At the r2SCAN+D4 level, CdC2Br2 (P-3m1) shows a net moment of 0.00 μB per atom.
At the DFT-r2SCAN level, GaMn2Si (I4/mmm) shows a net moment of 0.00 μB per atom.
At the r2SCAN+rVV10 level, HgGe2Bi2 (C2/m) shows a net moment of 0.00 μB per atom.
At the r2SCAN+rVV10 level, RuTiTeO7 (P-1) shows a net moment of 0.00 μB per atom.
According to DFT-r2SCAN, Ru3Ge2 (R-3m) has a net moment of 0.00 μB per atom.
According to DFT-r2SCAN, PtNiCo6 (P-6m2) has a net moment of 1.51 μB per atom.
According to r2SCAN+U, Os3Mn2La3O14 (C2) has a net moment of 0.00 μB per atom.
At the DFT-r2SCAN level, wurtzite-derived Mg2SbN3 shows a net moment of 0.00 μB per atom.